Simulation summary

At the r²SCAN level, ordered MgSe0.5S0.5 (I-42d, tetragonal) shows a phonon free energy F_ph(50 K) of 40 meV atom⁻¹, a phonon free energy F_ph(100 K) of 38 meV atom⁻¹, a phonon free energy F_ph(200 K) of 22 meV atom⁻¹, a phonon free energy F_ph(298 K) of -3 meV atom⁻¹, a phonon free energy F_ph(600 K) of -120 meV atom⁻¹ and a phonon free energy F_ph(1000 K) of -335 meV atom⁻¹.

According to r²SCAN, CaMg2Al2N4 (Cm) has a phonon free energy F_ph(50 K) of 80 meV atom⁻¹, a phonon free energy F_ph(100 K) of 79 meV atom⁻¹, a phonon free energy F_ph(200 K) of 74 meV atom⁻¹, a phonon free energy F_ph(298 K) of 62 meV atom⁻¹, a phonon free energy F_ph(600 K) of -7 meV atom⁻¹ and a phonon free energy F_ph(1000 K) of -152 meV atom⁻¹.

At the r²SCAN level, Y2AgF7 (R-3m) shows a phonon free energy F_ph(50 K) of 43 meV atom⁻¹, a phonon free energy F_ph(100 K) of 40 meV atom⁻¹, a phonon free energy F_ph(200 K) of 25 meV atom⁻¹, a phonon free energy F_ph(298 K) of 0.0 meV atom⁻¹, a phonon free energy F_ph(600 K) of -116 meV atom⁻¹ and a phonon free energy F_ph(1000 K) of -328 meV atom⁻¹.

At the r2SCAN+rVV10 level, beta-CsBiS2 (P21/c) shows a phonon free energy F_ph(50 K) of 21 meV atom⁻¹, a phonon free energy F_ph(100 K) of 13 meV atom⁻¹, a phonon free energy F_ph(200 K) of -17 meV atom⁻¹, a phonon free energy F_ph(298 K) of -58 meV atom⁻¹, a phonon free energy F_ph(600 K) of -228 meV atom⁻¹ and a phonon free energy F_ph(1000 K) of -513 meV atom⁻¹.

At the r²SCAN level, Y3Ag3TeS8 (R-3m) shows a phonon free energy F_ph(50 K) of 27 meV atom⁻¹, a phonon free energy F_ph(100 K) of 21 meV atom⁻¹, a phonon free energy F_ph(200 K) of -3 meV atom⁻¹, a phonon free energy F_ph(298 K) of -38 meV atom⁻¹, a phonon free energy F_ph(600 K) of -188 meV atom⁻¹ and a phonon free energy F_ph(1000 K) of -447 meV atom⁻¹.

According to r²SCAN, K2SnO2 (P2_12_12_1, orthorhombic) has a phonon free energy F_ph(50 K) of 40 meV atom⁻¹, a phonon free energy F_ph(100 K) of 35 meV atom⁻¹, a phonon free energy F_ph(200 K) of 17 meV atom⁻¹, a phonon free energy F_ph(298 K) of -11 meV atom⁻¹, a phonon free energy F_ph(600 K) of -139 meV atom⁻¹ and a phonon free energy F_ph(1000 K) of -367 meV atom⁻¹.

At the r²SCAN level, Heusler Ni2NbGa (Fm-3m, cubic) shows a phonon free energy F_ph(50 K) of 27 meV atom⁻¹, a phonon free energy F_ph(100 K) of 23 meV atom⁻¹, a phonon free energy F_ph(200 K) of 1 meV atom⁻¹, a phonon free energy F_ph(298 K) of -31 meV atom⁻¹, a phonon free energy F_ph(600 K) of -174 meV atom⁻¹ and a phonon free energy F_ph(1000 K) of -424 meV atom⁻¹.

At the r2SCAN+rVV10 level, Ba2GeTe2S2 (P2_1/m, monoclinic) shows a phonon free energy F_ph(50 K) of 25 meV atom⁻¹, a phonon free energy F_ph(100 K) of 18 meV atom⁻¹, a phonon free energy F_ph(200 K) of -9 meV atom⁻¹, a phonon free energy F_ph(298 K) of -46 meV atom⁻¹, a phonon free energy F_ph(600 K) of -205 meV atom⁻¹ and a phonon free energy F_ph(1000 K) of -475 meV atom⁻¹.

According to r2SCAN+U, MnO(SO4) (Pnma, orthorhombic) has a phonon free energy F_ph(50 K) of 94 meV atom⁻¹, a phonon free energy F_ph(100 K) of 93 meV atom⁻¹, a phonon free energy F_ph(200 K) of 87 meV atom⁻¹, a phonon free energy F_ph(298 K) of 75 meV atom⁻¹, a phonon free energy F_ph(600 K) of 6 meV atom⁻¹ and a phonon free energy F_ph(1000 K) of -136 meV atom⁻¹.

At the r²SCAN level, Gd3CuGeS7 (P6_3, hexagonal) shows a phonon free energy F_ph(50 K) of 37 meV atom⁻¹, a phonon free energy F_ph(100 K) of 33 meV atom⁻¹, a phonon free energy F_ph(200 K) of 16 meV atom⁻¹, a phonon free energy F_ph(298 K) of -11 meV atom⁻¹, a phonon free energy F_ph(600 K) of -137 meV atom⁻¹ and a phonon free energy F_ph(1000 K) of -362 meV atom⁻¹.

At the r2SCAN+U level, BiFe(BO3)2 (R-3, rhombohedral) shows a phonon free energy F_ph(50 K) of 92 meV atom⁻¹, a phonon free energy F_ph(100 K) of 91 meV atom⁻¹, a phonon free energy F_ph(200 K) of 82 meV atom⁻¹, a phonon free energy F_ph(298 K) of 68 meV atom⁻¹, a phonon free energy F_ph(600 K) of -9 meV atom⁻¹ and a phonon free energy F_ph(1000 K) of -161 meV atom⁻¹.

At the r²SCAN level, Ti3Nb2C4 (C2/m, monoclinic) shows a phonon free energy F_ph(50 K) of 76 meV atom⁻¹, a phonon free energy F_ph(100 K) of 76 meV atom⁻¹, a phonon free energy F_ph(200 K) of 70 meV atom⁻¹, a phonon free energy F_ph(298 K) of 58 meV atom⁻¹, a phonon free energy F_ph(600 K) of -14 meV atom⁻¹ and a phonon free energy F_ph(1000 K) of -163 meV atom⁻¹.